1. Ta2AlC MAX phase (P63/mmc), (11-20) surface, 7.7 Å film: DFT (PBEsol) surface energy γ 3.14 J/m2
2. MgPtIn(110) slab (#216), 8.9-Å-thick slab: r2SCAN meta-GGA surface energy γ 0.97 J/m2